Simulation summary

- CaBe(CO3)2 (space group C2/c): DFT (r2SCAN) average volume per atom 10.2 A^3/atom
- PbTiO2 (space group P2/c): r²SCAN+U+rVV10 formation energy per atom -2.43 eV/atom